Computed values

IGZO (InGaZnO4) (P2/m, #10), defect pair of zinc on the gallium site and a substitutional lithium impurity at the zinc site, Ga and Zn ordered in rows, charge -1, spin 1/2, about C1 symmetry, nucleus: In with 6 O at 2.14 to 2.25 Å, 3.11 Å from the atom with the most spin
functional: r2SCAN on HSE06 geometries
quadrupolar coupling constant CQ of ¹¹⁵In: 185 MHz
Voronoi spin population of the atom: -0.002 electrons